orthorhombic ScMo2Al3In in Fmm2 was studied in DFT-r2SCAN, where its mean bond length at the In site for 9-fold coordination equals 2.828 Å.